r2SCAN predicts that hexagonal Mn₄CuGaC₂ in P6̄m2, hexagonal has a magnitude of the Ga quadrupole coupling constant of 40.4 MHz, a highest zero-field quadrupole resonance frequency of the Ga nuclei of 20.2 MHz, an EFG Vzz (C) of 0.34 ×10²¹ V/m² and a ηQ(C) of 0.00.